Simulation summary

Compound  System  Method  Remark  Free-energy change ΔG from reactants to products at 25 °C [kJ/mol]
the aqueous reaction HF + GeF(OH)(SiH3)2 → GeF2(OH)(SiH3) + SiH4  undissociated molecules at 1 mol/L in pure water, no explicit solvent  LC-ωPBE-D3(BJ)/SMD//B3LYP-D4  checked against only a few measurements; the continuum hydrates HF too weakly  -58.8
conversion of S(O)₂(OH)(OOH) and GeH(GeH₃)₃ to H₂SO₄ and GeH(GeH₃)₂(OGeH₃) in an aqueous medium  1 molar in pure water, molecules treated as undissociated, explicit solvent omitted  PBE0-D3(BJ)/SMD//B3LYP-D4  checked against only a few measurements  -341.2